We ran r²SCAN on an O atom (bonded to 1 In and 3 Zn; 2.72 Å from the defect) at an O vacancy holding one H (charge +1; as H on metal; the missing O was bonded to 1 In and 3 Zn; nearest metals Zn at 1.8 Å, In at 2.1 Å, Zn at 2.4 Å, Zn at 2.4 Å and In at 3.6 Å) in amorphous indium gallium zinc oxide with an atomic ratio of In:Ga:Zn = 5:1:6 (remark: not checked against measurements; a learned potential made the glass; without the cell's charged background, about 0.2 eV higher per unit of positive charge; with the core hole its sign may differ) and found that its O 1s BE shift (initial state only) vs. mean O BE of the defect-free film is -0.25 eV and its defect-induced initial-state shift in the O 1s binding energy of the same atom is 0.42 eV.
We ran r²SCAN on an O atom (bonded to 1 In, 2 Ga and 1 Zn; 3.35 Å from the defect) at interstitial H (charge +1; as a hydroxyl; nearest metals Zn at 2.5 Å, In at 2.7 Å, In at 2.7 Å, In at 2.7 Å and Zn at 2.9 Å) in amorphous indium gallium zinc oxide with an atomic ratio of In:Ga:Zn = 2:1:3 (remark: not checked against measurements; a learned potential made the glass; includes a lasting rearrangement of the glass; without the cell's charged background, about 0.2 eV higher per unit of positive charge; with the core hole its sign may differ) and found that its O 1s BE shift (initial state only) vs. mean O BE of the defect-free film is 0.26 eV and its defect-induced initial-state shift in the O 1s binding energy of the same atom is -0.02 eV.
When an O atom (bonded to 2 In and 1 Ga; 3.52 Å from the defect) at interstitial H (charge +1; as a hydroxyl; nearest metals Ga at 2.5 Å, In at 2.7 Å, In at 3.0 Å, In at 3.3 Å and Zn at 3.5 Å) in amorphous indium gallium zinc oxide with an atomic ratio of In:Ga:Zn = 2:1:1 is calculated with r²SCAN (remark: not checked against measurements; a learned potential made the glass; without the cell's charged background, about 0.2 eV higher per unit of positive charge; with the core hole its sign may differ), the O 1s BE shift (initial state only) vs. mean O BE of the defect-free film is 0.03 eV and the defect-induced initial-state shift in the O 1s binding energy of the same atom is 0.04 eV.
When an O atom (neighbours Ga at 1.83 Å (which has 4 O), Zn at 1.97 Å (5 O), Ga at 2.00 Å (4 O); 2.43 Å from the defect) at interstitial H (charge -1; as H on metal; nearest metals Ga at 1.6 Å, Ga at 2.6 Å, In at 2.7 Å, Zn at 2.9 Å and Ga at 3.0 Å) in amorphous InGaZnO4 is calculated with r²SCAN (remark: not checked against measurements; a learned potential made the glass; usually not the lowest form at this charge; without the cell's charged background, about 0.2 eV higher per unit of positive charge; with the core hole its sign may differ), the O 1s BE shift (initial state only) vs. mean O BE of the defect-free film is -0.62 eV and the defect-induced initial-state shift in the O 1s binding energy of the same atom is -0.65 eV.
We ran r²SCAN on an O atom (bonded to 2 In and 1 Ga; 3.23 Å from the defect) at an O vacancy (charge 0; the missing O was bonded to 1 In and 2 Ga; nearest metals Ga at 1.4 Å, In at 1.7 Å, Ga at 2.9 Å, Zn at 3.3 Å and Ga at 3.4 Å) in amorphous In-Ga-Zn oxide (In:Ga:Zn = 1:2:1) (remark: not checked against measurements; a learned potential made the glass; with the core hole its sign may differ) and found that its O 1s BE shift (initial state only) vs. mean O BE of the defect-free film is -0.69 eV and its defect-induced initial-state shift in the O 1s binding energy of the same atom is -0.19 eV.
We ran r²SCAN on an O atom (neighbours Ga at 1.82 Å (which has 4 O), Ga at 1.91 Å (5 O), Ga at 1.93 Å (5 O); 2.64 Å from the defect) at an O vacancy (charge +2; the missing O was bonded to 3 Ga; nearest metals Ga at 2.6 Å, Ga at 2.8 Å, Ga at 2.8 Å, Ga at 3.0 Å and Ga at 3.2 Å) in Ga2O3 in the amorphous phase (remark: not checked against measurements; a learned potential made the glass; without the cell's charged background, about 0.2 eV higher per unit of positive charge; with the core hole its sign may differ) and found that its O 1s BE shift (initial state only) vs. mean O BE of the defect-free film is 0.38 eV and its defect-induced initial-state shift in the O 1s binding energy of the same atom is 0.39 eV.
When an O atom (bonded to 2 Ga and 2 Zn; 3.40 Å from the defect) at interstitial H (charge -1; as H on metal; nearest metals Zn at 1.8 Å, In at 1.8 Å, Zn at 3.0 Å, Ga at 3.0 Å and In at 3.0 Å) in amorphous indium gallium zinc oxide with an atomic ratio of In:Ga:Zn = 2:1:2 is calculated with r²SCAN (remark: not checked against measurements; a learned potential made the glass; usually not the lowest form at this charge; includes a lasting rearrangement of the glass; without the cell's charged background, about 0.2 eV higher per unit of positive charge; with the core hole its sign may differ), the O 1s BE shift (initial state only) vs. mean O BE of the defect-free film is 0.73 eV and the defect-induced initial-state shift in the O 1s binding energy of the same atom is 0.15 eV.
When an O atom (bonded to 2 In and 1 Ga; 3.65 Å from the defect) at an O vacancy (charge +2; the missing O was bonded to 1 In and 2 Ga; nearest metals Ga at 2.3 Å, Ga at 2.4 Å, In at 2.4 Å, Ga at 3.1 Å and Ga at 3.1 Å) in amorphous indium gallium oxide with an atomic In:Ga ratio of 2:1 is calculated with r²SCAN (remark: not checked against measurements; a learned potential made the glass; the structure isn't a minimum in HSE06; includes a lasting rearrangement of the glass; without the cell's charged background, about 0.2 eV higher per unit of positive charge; with the core hole its sign may differ), the O 1s BE shift (initial state only) vs. mean O BE of the defect-free film is 0.40 eV and the defect-induced initial-state shift in the O 1s binding energy of the same atom is 0.12 eV.